Calculated properties

the (10-14)[1-210] symmetric tilt grain boundary in AlB2-type TiB2 was studied in r²SCAN, where its closest B-B approach equals 1.72 angstrom, its shortest boron-titanium distance equals 2.22 angstrom and its closest Ti-Ti approach equals 2.69 angstrom.